ordered Zr2Ta0.5Nb0.5WC4 (space group P-1) | DFT-LDA (remark: doubtful: it includes the strain energy of another functional's geometry) | Zr2NbWC4–Zr2TaWC4 mixing energy (C2/m endmembers as reference): -0.130 meV per atom